Computed values

At the r²SCAN+rVV10 level, the reaction InCp → In* + C5H5* (InCp = (cyclopentadienyl)indium) at a full inhibitor layer of (dimethylamino)trimethylsilane (bound by SiMe3(NMe2) → SiC5H14N* + ½ H2; 2.0 per nm²), less one molecule per cell, on bare Mo(110) (1.54 nm² cell) shows a smallest of 5 reacting In–C interatomic distances at the saddle point of 2.90 angstrom, a longest of the 5 reacting In–C distances at the transition state of 4.39 angstrom, a reacting In-Mo distance at the transition state of 4.19 angstrom and a reacting C-Mo distance at the transition state of 2.43 angstrom.